{"compound": "an isolated pair of neutral Tc and Hg atoms", "system": "lowest electronic state found, relative to the separate atoms", "method": "scalar-relativistic CCSD(T)", "remark": "not checked against measurements", "interaction energy (0.4 Å apart) [eV]": 7830.2, "interaction energy (1 Å apart) [eV]": 276.2, "interaction energy (1.1 Å apart) [eV]": 176.4, "interaction energy (1.2 Å apart) [eV]": 115.4, "interaction energy (1.3 Å apart) [eV]": 77.04, "interaction energy (1.4 Å apart) [eV]": 52.25}
{"compound": "an isolated pair of neutral Fe and Cd atoms", "system": "lowest electronic state found, relative to the separate atoms", "method": "scalar-relativistic Hartree-Fock", "remark": "not checked against measurements", "interaction energy (2.2 Å apart) [eV]": 2.379, "interaction energy (2.4 Å apart) [eV]": 1.430, "interaction energy (2.6 Å apart) [eV]": 0.820}
{"compound": "an isolated pair of neutral Zn and Ba atoms", "system": "lowest electronic state found, relative to the separate atoms", "method": "scalar-relativistic LDA", "remark": "not checked against measurements", "interaction energy (2.2 Å apart) [eV]": 2.272, "interaction energy (2.4 Å apart) [eV]": 1.252, "interaction energy (2.6 Å apart) [eV]": 0.614, "interaction energy (2.8 Å apart) [eV]": 0.306, "interaction energy (3 Å apart) [eV]": 0.089, "interaction energy (3.25 Å apart) [eV]": -0.136}
{"compound": "two-atom system of uncharged Ar and Sc in free space", "system": "ΔE = E_pair − ΣE_atom, lowest electronic state identified", "method": "scalar-relativistic LDA", "remark": "not checked against measurements", "interaction energy (1.8 Å apart) [eV]": 3.861, "interaction energy (2 Å apart) [eV]": 1.570, "interaction energy (2.2 Å apart) [eV]": 0.603, "interaction energy (2.4 Å apart) [eV]": 0.228, "interaction energy (2.6 Å apart) [eV]": 0.090, "interaction energy (2.8 Å apart) [eV]": 0.033}
{"compound": "two-atom system of uncharged C and Zn in free space", "system": "ΔE = E_pair − ΣE_atom, lowest electronic state identified", "method": "scalar-relativistic MP2", "remark": "not checked against measurements", "interaction energy (0.4 Å apart) [eV]": 736.0, "interaction energy (0.45 Å apart) [eV]": 529.4, "interaction energy (0.5 Å apart) [eV]": 377.9, "interaction energy (0.6 Å apart) [eV]": 200.9, "interaction energy (0.7 Å apart) [eV]": 114.5, "interaction energy (0.8 Å apart) [eV]": 68.99}
{"compound": "an isolated pair of neutral Cu and Lu atoms", "system": "lowest electronic state found, relative to the separate atoms", "method": "scalar-relativistic MP2", "remark": "not checked against measurements", "interaction energy (1.5 Å apart) [eV]": 11.49, "interaction energy (1.6 Å apart) [eV]": 6.806, "interaction energy (1.8 Å apart) [eV]": 1.500, "interaction energy (2 Å apart) [eV]": -0.932, "interaction energy (2.2 Å apart) [eV]": -2.019}
{"compound": "two-atom system of uncharged Kr and La in free space", "system": "ΔE = E_pair − ΣE_atom, lowest electronic state identified", "method": "scalar-relativistic MP2", "remark": "not checked against measurements", "interaction energy (0.4 Å apart) [eV]": 5430.9, "interaction energy (0.45 Å apart) [eV]": 3861.7, "interaction energy (0.5 Å apart) [eV]": 2850.4, "interaction energy (0.7 Å apart) [eV]": 984.2, "interaction energy (0.8 Å apart) [eV]": 597.9, "interaction energy (0.9 Å apart) [eV]": 384.6}
{"compound": "two-atom system of uncharged Be and In in free space", "system": "ΔE = E_pair − ΣE_atom, lowest electronic state identified", "method": "scalar-relativistic CCSD(T)", "remark": "not checked against measurements", "interaction energy (1.5 Å apart) [eV]": 6.579, "interaction energy (1.6 Å apart) [eV]": 4.590, "interaction energy (1.8 Å apart) [eV]": 2.132, "interaction energy (2 Å apart) [eV]": 0.662, "interaction energy (2.2 Å apart) [eV]": -0.037, "interaction energy (2.4 Å apart) [eV]": -0.315}
{"compound": "two-atom system of uncharged Fe and Xe in free space", "system": "ΔE = E_pair − ΣE_atom, lowest electronic state identified", "method": "scalar-relativistic Hartree-Fock", "remark": "not checked against measurements", "interaction energy (0.3 Å apart) [eV]": 8693.3, "interaction energy (0.35 Å apart) [eV]": 5878.2, "interaction energy (0.4 Å apart) [eV]": 4127.4, "interaction energy (0.45 Å apart) [eV]": 2962.0, "interaction energy (0.5 Å apart) [eV]": 2121.3, "interaction energy (0.6 Å apart) [eV]": 1145.8}
{"compound": "an isolated pair of neutral K and Ir atoms", "system": "lowest electronic state found, relative to the separate atoms", "method": "scalar-relativistic LDA", "remark": "not checked against measurements; lacks spin-orbit coupling, which matters here", "interaction energy (1 Å apart) [eV]": 135.5, "interaction energy (1.1 Å apart) [eV]": 83.59, "interaction energy (1.2 Å apart) [eV]": 51.52, "interaction energy (1.3 Å apart) [eV]": 31.16, "interaction energy (1.4 Å apart) [eV]": 18.14, "interaction energy (1.5 Å apart) [eV]": 9.894}
{"compound": "two-atom system of uncharged B and Cs in free space", "system": "ΔE = E_pair − ΣE_atom, lowest electronic state identified", "method": "scalar-relativistic LDA", "remark": "not checked against measurements", "interaction energy (1.2 Å apart) [eV]": 28.63, "interaction energy (1.3 Å apart) [eV]": 18.77, "interaction energy (1.4 Å apart) [eV]": 12.25, "interaction energy (1.5 Å apart) [eV]": 7.941, "interaction energy (1.6 Å apart) [eV]": 5.050, "interaction energy (1.8 Å apart) [eV]": 1.668}
{"compound": "two-atom system of uncharged N and Ar in free space", "system": "ΔE = E_pair − ΣE_atom, lowest electronic state identified", "method": "scalar-relativistic PBE0", "remark": "not checked against measurements", "interaction energy (0.35 Å apart) [eV]": 859.8, "interaction energy (0.4 Å apart) [eV]": 619.4, "interaction energy (0.45 Å apart) [eV]": 463.0, "interaction energy (0.5 Å apart) [eV]": 356.8, "interaction energy (0.6 Å apart) [eV]": 219.4, "interaction energy (0.7 Å apart) [eV]": 129.3}
{"compound": "two-atom system of uncharged Kr and Au in free space", "system": "ΔE = E_pair − ΣE_atom, lowest electronic state identified", "method": "scalar-relativistic MP2", "remark": "not checked against measurements", "interaction energy (1.8 Å apart) [eV]": 7.314, "interaction energy (2 Å apart) [eV]": 3.025, "interaction energy (2.2 Å apart) [eV]": 1.265, "interaction energy (2.4 Å apart) [eV]": 0.547, "interaction energy (2.6 Å apart) [eV]": 0.237, "interaction energy (2.8 Å apart) [eV]": 0.088}
{"compound": "two-atom system of uncharged Rh and Pd in free space", "system": "ΔE = E_pair − ΣE_atom, lowest electronic state identified", "method": "scalar-relativistic PBE0", "remark": "not checked against measurements", "interaction energy (0.35 Å apart) [eV]": 8236.2, "interaction energy (0.4 Å apart) [eV]": 5638.7, "interaction energy (0.45 Å apart) [eV]": 4018.1, "interaction energy (0.5 Å apart) [eV]": 2961.7, "interaction energy (0.6 Å apart) [eV]": 1689.3, "interaction energy (0.7 Å apart) [eV]": 974.0}
{"compound": "two-atom system of uncharged Na and Ba in free space", "system": "ΔE = E_pair − ΣE_atom, lowest electronic state identified", "method": "scalar-relativistic MP2", "remark": "not checked against measurements", "interaction energy (1.1 Å apart) [eV]": 76.44, "interaction energy (1.2 Å apart) [eV]": 54.86, "interaction energy (1.3 Å apart) [eV]": 40.19, "interaction energy (1.4 Å apart) [eV]": 29.71, "interaction energy (1.5 Å apart) [eV]": 22.02, "interaction energy (1.6 Å apart) [eV]": 16.28}
{"compound": "two-atom system of uncharged K and Ga in free space", "system": "ΔE = E_pair − ΣE_atom, lowest electronic state identified", "method": "scalar-relativistic CCSD(T)", "remark": "not checked against measurements", "interaction energy (1.1 Å apart) [eV]": 65.58, "interaction energy (1.2 Å apart) [eV]": 44.63, "interaction energy (1.3 Å apart) [eV]": 30.62, "interaction energy (1.4 Å apart) [eV]": 21.27, "interaction energy (1.5 Å apart) [eV]": 15.00, "interaction energy (1.6 Å apart) [eV]": 10.73}
{"compound": "two-atom system of uncharged Cl and Ru in free space", "system": "ΔE = E_pair − ΣE_atom, lowest electronic state identified", "method": "scalar-relativistic r²SCAN", "remark": "not checked against measurements", "interaction energy (2 Å apart) [eV]": -3.287}
{"compound": "an isolated pair of neutral C and Xe atoms", "system": "lowest electronic state found, relative to the separate atoms", "method": "scalar-relativistic MP2", "remark": "not checked against measurements", "interaction energy (0.15 Å apart) [eV]": 10573.6, "interaction energy (0.2 Å apart) [eV]": 6129.5, "interaction energy (0.25 Å apart) [eV]": 3801.9, "interaction energy (0.3 Å apart) [eV]": 2507.1, "interaction energy (0.35 Å apart) [eV]": 1750.1, "interaction energy (0.4 Å apart) [eV]": 1273.1}
{"compound": "an isolated pair of neutral La and Ta atoms", "system": "lowest electronic state found, relative to the separate atoms", "method": "scalar-relativistic PBE0", "remark": "not checked against measurements; lacks spin-orbit coupling, which matters here", "interaction energy (1.8 Å apart) [eV]": 4.613, "interaction energy (2 Å apart) [eV]": -0.768, "interaction energy (2.2 Å apart) [eV]": -2.747}
{"compound": "an isolated pair of neutral Hf and W atoms", "system": "lowest electronic state found, relative to the separate atoms", "method": "scalar-relativistic LDA", "remark": "not checked against measurements; lacks spin-orbit coupling, which matters here", "interaction energy (1.1 Å apart) [eV]": 148.4, "interaction energy (1.2 Å apart) [eV]": 87.69, "interaction energy (1.3 Å apart) [eV]": 50.86, "interaction energy (1.4 Å apart) [eV]": 28.31, "interaction energy (1.5 Å apart) [eV]": 14.59, "interaction energy (1.6 Å apart) [eV]": 6.489}
{"compound": "an isolated pair of neutral W and Os atoms", "system": "lowest electronic state found, relative to the separate atoms", "method": "scalar-relativistic Hartree-Fock", "remark": "not checked against measurements", "interaction energy (1 Å apart) [eV]": 279.9}
{"compound": "two-atom system of uncharged H and V in free space", "system": "ΔE = E_pair − ΣE_atom, lowest electronic state identified", "method": "scalar-relativistic r²SCAN", "remark": "not checked against measurements; r2SCAN's free V atom has a configuration that isn't the lowest in CCSD(T)", "interaction energy (0.8 Å apart) [eV]": 12.92, "interaction energy (0.9 Å apart) [eV]": 7.330, "interaction energy (1 Å apart) [eV]": 3.671, "interaction energy (1.1 Å apart) [eV]": 1.229, "interaction energy (1.2 Å apart) [eV]": -0.393, "interaction energy (1.3 Å apart) [eV]": -1.446}
{"compound": "two-atom system of uncharged Cr and In in free space", "system": "ΔE = E_pair − ΣE_atom, lowest electronic state identified", "method": "scalar-relativistic PBE0", "remark": "not checked against measurements", "interaction energy (0.6 Å apart) [eV]": 1045.0, "interaction energy (0.7 Å apart) [eV]": 591.0, "interaction energy (0.8 Å apart) [eV]": 356.8, "interaction energy (0.9 Å apart) [eV]": 227.5, "interaction energy (1 Å apart) [eV]": 150.6, "interaction energy (1.1 Å apart) [eV]": 101.5}
{"compound": "two-atom system of uncharged Xe and Os in free space", "system": "ΔE = E_pair − ΣE_atom, lowest electronic state identified", "method": "scalar-relativistic CCSD(T)", "remark": "not checked against measurements", "interaction energy (0.5 Å apart) [eV]": 4359.4, "interaction energy (0.6 Å apart) [eV]": 2429.6, "interaction energy (0.7 Å apart) [eV]": 1407.0, "interaction energy (0.8 Å apart) [eV]": 839.0, "interaction energy (0.9 Å apart) [eV]": 522.2, "interaction energy (1 Å apart) [eV]": 333.9}
{"compound": "two-atom system of uncharged Rb and Tc in free space", "system": "ΔE = E_pair − ΣE_atom, lowest electronic state identified", "method": "scalar-relativistic Hartree-Fock", "remark": "not checked against measurements", "interaction energy (1.4 Å apart) [eV]": 40.64, "interaction energy (1.5 Å apart) [eV]": 28.37, "interaction energy (1.6 Å apart) [eV]": 19.96, "interaction energy (1.8 Å apart) [eV]": 10.56, "interaction energy (2 Å apart) [eV]": 6.091, "interaction energy (2.2 Å apart) [eV]": 3.763}
{"compound": "two-atom system of uncharged Mg and Pt in free space", "system": "ΔE = E_pair − ΣE_atom, lowest electronic state identified", "method": "scalar-relativistic MP2", "remark": "not checked against measurements; lacks spin-orbit coupling, which matters here", "interaction energy (0.9 Å apart) [eV]": 175.0, "interaction energy (1 Å apart) [eV]": 111.3, "interaction energy (1.1 Å apart) [eV]": 70.92, "interaction energy (1.2 Å apart) [eV]": 44.90, "interaction energy (1.3 Å apart) [eV]": 28.30, "interaction energy (1.5 Å apart) [eV]": 10.17}
{"compound": "an isolated pair of neutral F and Rb atoms", "system": "lowest electronic state found, relative to the separate atoms", "method": "scalar-relativistic Hartree-Fock", "remark": "not checked against measurements", "interaction energy (1 Å apart) [eV]": 52.29, "interaction energy (1.1 Å apart) [eV]": 33.10, "interaction energy (1.2 Å apart) [eV]": 21.50, "interaction energy (1.3 Å apart) [eV]": 14.03, "interaction energy (1.4 Å apart) [eV]": 8.844, "interaction energy (1.5 Å apart) [eV]": 5.068}
{"compound": "two-atom system of uncharged F and I in free space", "system": "ΔE = E_pair − ΣE_atom, lowest electronic state identified", "method": "scalar-relativistic r²SCAN", "remark": "not checked against measurements", "interaction energy (0.2 Å apart) [eV]": 8661.6, "interaction energy (0.25 Å apart) [eV]": 5334.4, "interaction energy (0.3 Å apart) [eV]": 3524.3, "interaction energy (0.35 Å apart) [eV]": 2455.9, "interaction energy (0.4 Å apart) [eV]": 1759.1, "interaction energy (0.45 Å apart) [eV]": 1273.7}
{"compound": "an isolated pair of neutral Ne and Cd atoms", "system": "lowest electronic state found, relative to the separate atoms", "method": "scalar-relativistic ωB97M-V", "remark": "not checked against measurements", "interaction energy (0.2 Å apart) [eV]": 8863.9, "interaction energy (0.25 Å apart) [eV]": 5452.7, "interaction energy (0.3 Å apart) [eV]": 3574.1, "interaction energy (0.35 Å apart) [eV]": 2479.9, "interaction energy (0.4 Å apart) [eV]": 1787.9, "interaction energy (0.45 Å apart) [eV]": 1302.3}
{"compound": "two-atom system of uncharged Sr and Ir in free space", "system": "ΔE = E_pair − ΣE_atom, lowest electronic state identified", "method": "scalar-relativistic LDA", "remark": "not checked against measurements; lacks spin-orbit coupling, which matters here", "interaction energy (1.1 Å apart) [eV]": 138.1, "interaction energy (1.2 Å apart) [eV]": 84.34, "interaction energy (1.3 Å apart) [eV]": 50.75, "interaction energy (1.4 Å apart) [eV]": 29.52, "interaction energy (1.5 Å apart) [eV]": 16.08, "interaction energy (1.6 Å apart) [eV]": 7.673}
{"compound": "an isolated pair of neutral Si and Sc atoms", "system": "lowest electronic state found, relative to the separate atoms", "method": "scalar-relativistic r²SCAN", "remark": "not checked against measurements", "interaction energy (1.6 Å apart) [eV]": 3.978, "interaction energy (1.8 Å apart) [eV]": 0.228, "interaction energy (2 Å apart) [eV]": -1.423, "interaction energy (2.2 Å apart) [eV]": -2.061}
{"compound": "an isolated pair of neutral Cu and Rh atoms", "system": "lowest electronic state found, relative to the separate atoms", "method": "scalar-relativistic Hartree-Fock", "remark": "not checked against measurements", "interaction energy (1.3 Å apart) [eV]": 34.13, "interaction energy (1.4 Å apart) [eV]": 22.61, "interaction energy (1.5 Å apart) [eV]": 15.17, "interaction energy (1.6 Å apart) [eV]": 10.06, "interaction energy (1.8 Å apart) [eV]": 4.193, "interaction energy (2 Å apart) [eV]": 1.560}